Calculated properties

Calculations on a Hf atom (in Cl2Hf; bonded to 2 Cl, and to 3 O of the surface) of the adsorbed product of the step HfCl3* → HfCl2* + Cl* (earlier: HfCl4 dissociates at its bond to Cl) on bare m-HfO2(-111) surface (adsorbed at an areal density of 0.76/nm²) with HSE06 ΔSCF on r2SCAN+rVV10 geometries (remark: its lab check passed, but had no case like this; the product may have lower forms; less sure for a transition metal in a compound) yield a XPS chemical shift of Hf 4f7/2 from the substrate component of 0.14 eV.
With ωB97X-D3(BJ), we obtain for gaseous W(OOSi(OSiH3)3)F5 a total dipole moment of 2.94 D.
Calculations on the gas-phase ion-pair formation e⁻ + La(tBu)Cl2 → LaCl2⁻ + tBu⁺ + e⁻ with PBE0-D3(BJ)//ωB97X-D3(BJ) (remark: not checked against measurements) yield a thermochemical threshold Eth(0 K) of 8.02 eV.
Calculations on copper cluster (n = 4) on a bare RuO2(110) substrate (without surface reaction) with RPBE (remark: the same calculation in r2SCAN+rVV10 missed its lab check; the slab's magnetism may be an artefact) yield an energy of the heaped or upright form less the flat-lying form of 0.56 eV.